Calculated properties

r2SCAN meta-GGA gives LiZrSe2 in P-3m1 (+1.5% uniaxial strain along [0001], other dimensions held) a density of states within about 0.2 eV of the Fermi level of 0.408 states/eV per atom, a mean Fermi velocity of 5.128 10⁵ m/s, an energy relative to the unstrained cell of 1.316 meV/atom and a uniaxial stress, positive in tension of 1.357 GPa.